First-principles data

We ran r2SCAN on Ni7Al (space group Fm-3m) and found that its density is 8.45 g/cc, its signed distance to the hull of all other phases (positive above) is 23 meV atom⁻¹, its cohesive energy per atom is 4.71 eV/atom and its N(EF) is 1.03 per eV per atom. When NdPd6Au5 (space group Immm, #71) is calculated with Meep, on r2SCAN, the extinction ratio of the wire-grid polariser at a wavelength of 193 nm is 15.9 dB and the wire-grid transmission for the passed polarisation at 193 nm is 26 %. When Pr4GaGe3 (space group Pmm2, #25) is calculated with r2SCAN, for the best-conducting or the mean polarisation (remark: above a zero of ε1 at 1.21 eV that is too damped to count), the lowest plasmon energy for the electric field along the most conductive direction or averaged over directions is 13.70 eV. When LiCaAlF6 (space group P-31c, #163) (temperature: 300) is calculated with Boltzmann equation in PET-MAD, on a structure that the potential relaxed and DFT didn't, the mean phonon thermal conductivity κph at 300 K from the Peierls-Boltzmann equation with a learned interatomic potential is 4.60 W/mK, the κph at 300 K along the most thermally conductive direction, from the BTE using a machine learning potential (MLP) is 4.77 W/mK, the lattice contribution to the thermal conductivity at 300 K, minimized over direction (Boltzmann equation, ML interatomic potential) is 4.51 W/mK, the max-to-min anisotropy ratio of the phonon thermal conductivity at 300 K from BTE calculations with a machine-learned force field is 1.06, the average isotopically pure lattice thermal conductivity at 300 K (BTE, machine-learning potential) is 4.60 W/mK and the mean relative phonon linewidth at 300 K (BTE, machine-learning potential) is 3.51 %. In experiments on it, the thermal conductivity is 5.5 W/(m K) (single crystal). When ZrTaB4 (space group P6/mmm, #191) is calculated with r2SCAN, with independent particles, the 365 nm k value of the film is 2.32 and the film RI at 365 nm is 2.54. When AgZn2F5 (space group Cmcm, #63) is calculated with r2SCAN, the modulus of elasticity in shear is 21 GPa and the Young's modulus E is 58 GPa. We ran r2SCAN on BaCrO4 (space group Pnma, #62) and found that its E_f is -2.6 eV/atom. In experiments on it, the formation enthalpy is -1446 kJ/mol (298 K). When GaGeBr (space group Cmcm, #63) is calculated with HSE06, the calculated bandgap energy is 0.9 eV. We ran r2SCAN, from the Fermi surface on Nb2AlC MAX phase (space group P6_3/mmc, #194) and found that its directionally averaged Drude plasma energy is 4.76 eV. We ran r2SCAN+rVV10 on Sr2In2SnS7 (space group P2_1/m, #11) and found that its density is 4.47 g/cc, its signed distance to the hull of all other phases (positive above) is 36 meV atom⁻¹ and its cohesive energy per atom is 4.13 eV/atom. We ran r2SCAN on Li2Ca2Si5O13 (space group P-1, #2) and found that its electronic dielectric permittivity εel (r2SCAN meta-GGA) is 2.58. We ran DD-r2SCANH with spin-orbit coupling on BaSnS3 (space group Pnma, #62) and found that its calculated bandgap energy is 2.0 eV. We ran r2SCAN on Nb2SiC (space group P63/mmc) and found that its V/N is 14 Å³ per atom. When the (001) face of AlV3O9 (space group C2/c, #15) is calculated with r2SCAN+rVV10, the surface energy per unit area is 0.7 J/m². We ran r2SCAN on the (10-2) face of MgP4 (space group P2_1/c, #14) and found that its surface energy per unit area is 0.9 J/m². When the (010) face of Cu2GeTeS2 (space group Imm2, #44) is calculated with r2SCAN+rVV10, the surface energy per unit area is 0.6 J/m². We ran r2SCAN+rVV10 on In2C4As2N2H16S7 (space group C2/c, #15) and found that its E_f is -0.3 eV/atom. When antiperovskite Ca3GeN is calculated with r2SCAN, the hyperbolic window width ΔE is 0.00 eV, the metric chroma (C*) is 18, the lightness L* is 46, the CIELAB a* is -5, the b* is -17 and the minimum principal-axis plasma energy ħω_p,min is 2.92 eV. When YZr2N3 (space group I4/mmm, #139) is calculated with r2SCAN, the density is 6.77 g/cc, the signed distance to the hull of all other phases (positive above) is 46 meV atom⁻¹, the cohesive energy per atom is 6.90 eV/atom and the N(EF) is 0.25 per eV per atom. When MgCdTe2 (space group R3m) is calculated with r2SCAN+rVV10, the magnetic moment is 0.0 μB/atom. When zircon ErVO4 is calculated with HSE06, the density is 6.04 g/cc and the signed distance to the hull of all other phases (positive above) is -134 meV atom⁻¹. When ZrGeTe4 (space group Cmc21) is calculated with r2SCAN+rVV10, the bulk modulus B0 is 28 GPa. When AgPS (space group Pnma, #62) is calculated with r2SCAN+D4, the V/N is 20 Å³ per atom. We ran r2SCAN on Zr3Nb2Si3 (space group P6_3/mcm, #193) and found that its V/N is 18 Å³ per atom.